1. B2 TiCu: r²SCAN+rVV10 magnetization M 0.5 Bohr magnetons per atom
2. O3 Pb1 Ru1 (R3m): PBE magnetization M 0.3 Bohr magnetons per atom
3. S7 Se1 V1 W3 (P3m1): revTPSS magnetization M 0.1 Bohr magnetons per atom
4. As1 Mn2 P1 Te6, nanosheet: r²SCAN+rVV10 magnetization M 0.7 Bohr magnetons per atom
5. Cr1 Ge2 S3 (Immm): PBEsol magnetization M 0.7 Bohr magnetons per atom
6. S4 Sn1 V1, nanosheet, +2% uniaxial strain in its plane, at right angles to a shortest lattice vector: PBEsol magnetization M 0.1 Bohr magnetons per atom
7. As1 Au2 Ga1 Gd2 (P-6m2): PBEsol magnetization M 2.4 Bohr magnetons per atom
8. warwickite-type Fe$_2$BO$_4$ (Pnma): PBE+U magnetization M 0.1 Bohr magnetons per atom